Computed values

* gaseous AlH2(vinyl), name: dihydrido(vinyl)aluminium: binary-encounter-Bethe (BEB) theory on Hartree-Fock orbitals with an ωB97M-V threshold (remark: not checked against measurements) electron-impact ionization rate coefficient (Maxwellian electrons, kT = 2 eV) 2.3e-16 m³/s, electron-impact ionization rate coefficient (Maxwellian electrons, kT = 3 eV) 2e-15 m³/s, electron-impact ionization rate coefficient (Maxwellian electrons, kT = 5 eV) 1.3e-14 m³/s, electron-impact ionization rate coefficient (Maxwellian electrons, kT = 10 eV) 6.6e-14 m³/s
* gaseous Si(OH)2, name: dihydroxosilicon: binary-encounter-Bethe (BEB) theory on Hartree-Fock orbitals with an ωB97M-V threshold (remark: not checked against measurements) electron-impact ionization rate coefficient (Maxwellian electrons, kT = 2 eV) 1.8e-16 m³/s, electron-impact ionization rate coefficient (Maxwellian electrons, kT = 3 eV) 1.4e-15 m³/s, electron-impact ionization rate coefficient (Maxwellian electrons, kT = 5 eV) 8.4e-15 m³/s, electron-impact ionization rate coefficient (Maxwellian electrons, kT = 10 eV) 4.3e-14 m³/s
* gaseous BCl2(NCO), name: dichloro(isocyanato)borane: binary-encounter-Bethe (BEB) theory on Hartree-Fock orbitals with an ωB97M-V threshold (remark: not checked against measurements) electron-impact ionization rate coefficient (Maxwellian electrons, kT = 2 eV) 1.1e-16 m³/s, electron-impact ionization rate coefficient (Maxwellian electrons, kT = 3 eV) 1.2e-15 m³/s, electron-impact ionization rate coefficient (Maxwellian electrons, kT = 5 eV) 1e-14 m³/s, electron-impact ionization rate coefficient (Maxwellian electrons, kT = 10 eV) 6.4e-14 m³/s